Simulation summary

Compound; Space group; System; Theory; Remark; Result
scheelite-type BaMoO4; I41/a; -; an optimally tuned hybrid (PBE-based); -; "optimally tuned short-range exact-exchange fraction 26.0 %; quadratic spread of the Wannier function used to tune the functional 3.72 Å²"
Zr5Al3N; P63/mcm; H interstitial (H_i); r2SCAN; with a doubt in its output; binding energy Eb of one inserted H atom 0.56 eV
Y2Si; Cmcm; (021)-oriented surface; r2SCAN; on (021), next to Y; "r2SCAN CH4* dissociation barrier 0.66 eV; dissociative adsorption barrier of gas-phase CH4 (r2SCAN) 0.41 eV; r2SCAN dissociative adsorption energy of CH4 (adjacent fragments) -1.26 eV; r2SCAN TS energy for CH4 dissociation relative to the gas-phase molecule and clean surface 0.41 eV"
InNb3O9; P21; -; HSE06; -; theoretical electronic band gap 4.26 eV
Ba2CrMoO6; Fm-3m; -; r2SCAN; -; bulk elastic modulus 174 GPa
Sr7GeNb16O32; Cm; -; r²SCANh; -; total magnetic moment per atom 0.00 Bohr magnetons per atom
Pb15IrTe24; P1; -; r²SCAN+rVV10; -; "density 7.92 g/cc; formation energy with respect to competing phases 114 meV/atom; atomization energy per atom 3.14 eV atom⁻¹; density of states at the Fermi energy 0.27 per eV per atom"
Al2Te4O11; P21/c; -; r²SCAN+rVV10; -; bulk elastic modulus 66 GPa
NiIrSi; Pnma; (013)-oriented surface, NM calculation; r2SCAN; -; WF 5.14 eV
Y3Cu3Sb4; P1; no spin; r²SCAN+rVV10; -; volume 22.6 Å3/atom
Ag4SnSe5; I4/m; -; r2SCAN; -; volume 21.8 Å3/atom
Zr4SiAs; P4/mcc; (100)-oriented surface; r2SCAN; -; surface formation energy 1.90 J m-2